Computed values

amorphous InGaZnO4 of low density (4.75 g/cm³), O atom (bonded to 2 In and 2 Zn; to 1 In and 2 Zn without the defect; 3.63 Å from the defect) at an O vacancy (charge 0; the missing O was bonded to 3 In; nearest metals In at 1.9 Å, In at 2.1 Å, In at 2.4 Å, Ga at 3.3 Å and Ga at 3.6 Å) by DFT-r2SCAN (remark: not checked against measurements; a learned potential made the glass; with the core hole its sign may differ) -> initial-state O 1s core-level shift (CLS) from the mean O binding energy in the defect-free film 0.07 eV, change in the atom's initial-state O 1s binding energy on introducing the defect 0.40 eV